{"compound": "ordered Hg0.4Zn0.6S0.2Se0.8", "space_group": "R3m", "system": "(11-20)-plane biaxial strain: +1.2%", "method": "DFT (PBEsol)", "energy relative to the unstrained cell [meV/atom]": 2.200, "mean in-plane stress, positive in tension [GPa]": 1.213}
{"compound": "RbBrF6", "space_group": "R-3m", "system": "+3% biaxial strain in the (10-10) plane", "method": "r2SCAN meta-GGA", "energy relative to the unstrained cell [meV/atom]": 3.101, "mean in-plane stress, positive in tension [GPa]": 0.913}
{"compound": "GeSi3", "space_group": "P3m1", "system": "-1.2% biaxial strain in the (0001) plane", "method": "GFN1-xTB (tight binding)", "energy relative to the unstrained cell [meV/atom]": 3.738, "mean in-plane stress, positive in tension [GPa]": -2.239}
{"compound": "Al3AsSb2", "space_group": "P3m1", "system": "(0001)-plane biaxial strain: -0.8%", "method": "PET-MAD-S 1.6 (machine-learned potential)", "energy relative to the unstrained cell [meV/atom]": 1.315, "mean in-plane stress, positive in tension [GPa]": -0.976}
{"compound": "BiCuO8W2", "space_group": "P1", "system": "(001)-plane biaxial strain: +1%", "method": "r2SCAN meta-GGA", "energy relative to the unstrained cell [meV/atom]": 1.503, "mean in-plane stress, positive in tension [GPa]": 1.801}
{"compound": "CoNi2Pd", "space_group": "R3m", "system": "+2.4% biaxial strain parallel to (0001), zero out-of-plane strain", "method": "EAM (force field)", "energy relative to the unstrained cell [meV/atom]": 14.53, "mean in-plane stress, positive in tension [GPa]": 7.449}
{"compound": "wurtzite BN", "system": "[1-100]–[11-20] shear strain: +1.12%", "method": "non-SCC DFTB (tight binding)", "energy relative to the unstrained cell [meV/atom]": 0.772, "shear stress [GPa]": 3.469}
{"compound": "AlO3Sc", "space_group": "P2_1/m", "system": "(100)-plane biaxial strain: +1.5%", "method": "DFT-LDA", "energy relative to the unstrained cell [meV/atom]": 3.959, "mean in-plane stress, positive in tension [GPa]": 3.671}
{"compound": "ilmenite-type MnNiO3", "space_group": "R-3", "system": "(0001)-plane biaxial strain: -1%", "method": "PET-OMat-S (machine-learned potential)", "energy relative to the unstrained cell [meV/atom]": 2.119, "mean in-plane stress, positive in tension [GPa]": -3.502}
{"compound": "CGeSi6", "space_group": "R3m", "system": "+0.8% [1-100] uniaxial strain", "method": "PET-OMat-S (machine-learned potential)", "energy relative to the unstrained cell [meV/atom]": 0.469, "uniaxial stress, positive in tension [GPa]": 1.089}
{"compound": "2H-SeZn", "system": "+2% biaxial strain parallel to (11-20), zero out-of-plane strain", "method": "r2SCAN meta-GGA", "energy relative to the unstrained cell [meV/atom]": 8.104, "mean in-plane stress, positive in tension [GPa]": 2.867}
{"compound": "RbTcF6", "space_group": "Fm-3m", "system": "+3% biaxial strain in the (110) plane", "method": "r2SCAN meta-GGA", "energy relative to the unstrained cell [meV/atom]": 2.314, "mean in-plane stress, positive in tension [GPa]": 0.429}
{"compound": "ordered Si0.5Ge0.5", "space_group": "P-3m1", "system": "+1.5% biaxial strain parallel to (0001), zero out-of-plane strain", "method": "r2SCAN meta-GGA", "energy relative to the unstrained cell [meV/atom]": 6.249, "mean in-plane stress, positive in tension [GPa]": 3.151}
{"compound": "InGaPAs", "space_group": "Pmm2", "system": "-1.2% uniaxial strain along [001]", "method": "PET-OMat-S+D3(BJ) (machine-learned potential)", "energy relative to the unstrained cell [meV/atom]": 0.676, "uniaxial stress, positive in tension [GPa]": -0.720}
{"compound": "GaIn2P3", "space_group": "I-4m2", "system": "-2.25% biaxial strain parallel to (001), zero out-of-plane strain", "method": "DFT-LDA", "energy relative to the unstrained cell [meV/atom]": 13.94, "mean in-plane stress, positive in tension [GPa]": -4.294}
{"compound": "FNa3Te", "space_group": "Pm-3m", "system": "+3.6% [111] uniaxial strain", "method": "r2SCAN meta-GGA", "energy relative to the unstrained cell [meV/atom]": 4.373, "uniaxial stress, positive in tension [GPa]": 1.883}
{"compound": "O6SbScZn2", "space_group": "R3", "system": "+1.2% [0001] uniaxial strain", "method": "DFT-LDA", "energy relative to the unstrained cell [meV/atom]": 0.925, "uniaxial stress, positive in tension [GPa]": 2.313}
{"compound": "beta-NaFeO2-type MgN2Si", "system": "(001)-plane biaxial strain: +0.8%", "method": "MS0", "energy relative to the unstrained cell [meV/atom]": 1.530, "mean in-plane stress, positive in tension [GPa]": 3.312}
{"compound": "B2 AlNi", "system": "-1% [110] uniaxial strain", "method": "EAM (force field)", "energy relative to the unstrained cell [meV/atom]": 0.564, "uniaxial stress, positive in tension [GPa]": -1.578}
{"compound": "ordered MgHf0.5Ti0.5O3", "space_group": "R3", "system": "+1.5% axial strain along [0001] at fixed cross-section", "method": "SevenNet-0 (machine-learned potential)", "energy relative to the unstrained cell [meV/atom]": 1.929, "uniaxial stress, positive in tension [GPa]": 3.696}
{"compound": "PbSe2", "space_group": "I4/mcm", "system": "+1.5% biaxial strain in the (001) plane, other dimensions held", "method": "GFN1-xTB (tight binding)", "energy relative to the unstrained cell [meV/atom]": 7.756, "mean in-plane stress, positive in tension [GPa]": 3.465}
{"compound": "Mo2S5SeSn", "space_group": "Cm", "system": "(001)-plane biaxial strain: -1%", "method": "rVV10", "energy relative to the unstrained cell [meV/atom]": 1.245, "mean in-plane stress, positive in tension [GPa]": -0.965}
{"compound": "SeO2", "space_group": "P42/mbc", "system": "-3% biaxial strain in the (001) plane, other dimensions held", "method": "MACE-MPA-0+D3(BJ) (machine-learned potential)", "energy relative to the unstrained cell [meV/atom]": 6.688, "mean in-plane stress, positive in tension [GPa]": -2.703}
{"compound": "AlAsIn2Sb2", "space_group": "I-4m2", "system": "(001)-plane biaxial strain: +3%", "method": "DFT (PBEsol)", "energy relative to the unstrained cell [meV/atom]": 11.02, "mean in-plane stress, positive in tension [GPa]": 1.870}